We ran r2SCAN on CuZrSe₂ (P-3m1) and found that its N(E) within ~0.2 eV of E_F is 0.421 states/eV per atom, its ⟨v_F⟩ is 5.214 10⁵ m/s, its ħω_p (directional average) is 4.153 eV, its basal-plane Drude plasma energy ħω_p is 4.944 eV, its ħω_p,c is 1.694 eV and its mean ρ_0 × λ over crystal directions is 16.18 10⁻¹⁶ Ω m². When AlNb₂Mo₂W (Cm) is calculated with LDA, the N(E) within ~0.4 eV of E_F is 0.798 states/eV per atom. When BiTeI (P3m1) is calculated with HSE06+D3(BJ), the V/N is 35.6 Å³ per atom. When Ba2HfSe4 (I4/mmm) (+1.5% biaxial strain in the (001) plane, other dimensions held) is calculated with r2SCAN (remark: without LO-TO splitting), the highest-frequency Γ mode without LO–TO splitting is 209 1/cm. When Au₃In₂GaO₆ (C2/m) is calculated with SevenNet-l3i5 (machine-learned potential), the lowest zone-center optical phonon frequency (negative if imaginary) is 51.55 1/cm. When CsK₂Cu₃As₂ (R-3m) (P = 8 GPa) is calculated with B3LYP, the V/N is 22.7 Å³ per atom. When Na2ScInI6 (R3) is calculated with LDA, the ΔE_f is -1.36 eV per atom. We ran r2SCAN+SOC on LaPtGe3 (I4mm) (+1.5% uniaxial strain along [001]) and found that its V/N is 20.4 Å³ per atom. When B₄AsP₃ (P-43m) is calculated with r2SCAN, the ΔE_f is -0.38 eV per atom. We ran r2SCAN on Hf₃TiSe₈ (C2/m) and found that its V/N is 24.4 Å³ per atom. When ZnCdSe₂ (P3m1) (superlattice with 3/3 periodicity) is calculated with PBEsol, the direction-averaged lattice contribution to the thermal conductivity at room temperature is 4.296 W/(m·K), the phonon thermal conductivity perpendicular to the c-axis at room temperature is 4.694 W/(m·K), the c-axis κ_lat at room temperature is 3.499 W/(m·K) and the average lattice thermal conductivity of the isotopically pure crystal at room temperature is 4.400 W/(m·K). When Pd₂AgSb (Fm-3m) is calculated with HSE06, the lowest zone-center optical phonon frequency (negative if imaginary) is 110.6 1/cm.